rhombohedral Ca₂NiGe [R3m] was studied in r2SCAN+rVV10, where its electrons per atom (filled shells, Ni 3d) equals 9.0, its band centre from the Fermi level (filled shells, Ni 3d) equals -1.78 eV, its electrons per atom (filled shells, Ge 4s) equals 1.7, its band centre from the Fermi level (filled shells, Ge 4s) equals -8.72 eV, its electrons per atom (filled shells, Ge 4p) equals 3.9 and its band centre from the Fermi level (filled shells, Ge 4p) equals -2.57 eV. Within r²SCAN, tetragonal La₂ScAu₃Ge₄ [P4̄m2] is found to have a reflectance (450 nm) of 54 %, a reflectance (550 nm) of 52 %, a reflectance (633 nm) of 50 % and a reflectance (650 nm) of 50 %. tetragonal ZrRhIrIn [I4̄m2] was studied in r²SCAN, where its shear modulus equals 86.8 GPa, its Young's modulus equals 227 GPa, its Poisson ratio equals 0.31, its density equals 12.2 g/cm³, its hydrostatic bulk modulus equals 197 GPa and its universal anisotropy index equals 0.37. Within r²SCAN, monoclinic Rh₃Pt [C2/m] is found to have a reflectance (450 nm) of 77 %, a reflectance (550 nm) of 82 %, a reflectance (633 nm) of 83 % and a reflectance (650 nm) of 83 %. monoclinic Sc₂Pd₃Cu₂ [C2/m] was studied in r²SCAN, where its bulk modulus equals 131 GPa. rhombohedral LaAg₃Se₃ [R3̄] was studied in r2SCAN+rVV10, where its mean electron mass equals 0.21 electron masses. Within HSE, tetragonal cesium tetrabromocuprate [P4/mmm] is found to have a calculated band gap of 2.3 eV. Within r2SCAN shifted to the HSE06 gap, Bi2MgMnS4Br2 [C2/m] is found to have a refractive index at 589 nm (at 23° from c) of 2.66, a refractive index at 589 nm (at 25° from a) of 2.95 and a refractive index at 589 nm (along b) of 3.01. trigonal Y₂RuZn₆ [P3̄m1] was studied in r²SCAN, where its mean interband ε2 from 800 to 2500 nm equals 37. Within r²SCAN, InCr2Se4 [Fd-3m] is found to have a field gradient's asymmetry (Se) of 0.00. Within r2SCAN+U+rVV10, rhombohedral Tl₂CaMnCl₆ [R3̄] is found to have an electron mass (in the ab plane) of 0.92 m_e and an electron mass (along c) of 0.55 m_e. Within r²SCAN, orthorhombic CuNi₂S₃ [Fdd2] is found to have a volume of 17 Å³ per atom. TlBeCl3 [C2/m] was studied in r2SCAN+rVV10, where its hole mass (at 13° from the normal to the bc plane) equals 1.4 m_e, its hole mass (along b) equals 1.7 m_e and its hole mass (at 13° from c) equals 6.3 m_e. monoclinic AgScSnTe₃ [P2₁/m] was studied in r2SCAN+rVV10 shifted to the HSE06 gap, where its refractive index at 589 nm (along b) equals 5.11, its refractive index at 589 nm (at 26° from a) equals 5.23 and its refractive index at 589 nm (at 11° from c) equals 6.06. Within r2SCAN+rVV10 shifted to the HSE06 gap, orthorhombic CsGdSiS₄ [P2₁2₁2₁] is found to have a refractive index at long wavelengths of 2.13, an electronic permittivity of 4.54, a refractive index at 589 nm of 2.20, a birefringence at long wavelengths of 0.061, a birefringence at 589 nm of 0.075 and a Abbe number of 22. Within r2SCAN+rVV10, orthorhombic TlCeAgS₃ [Cmcm] is found to have a mean Bader charge (Tl) of 0.65 e, a mean Bader charge (Ag) of 0.31 e, a mean Bader charge (Ce) of 1.93 e and a mean Bader charge (S) of -0.96 e.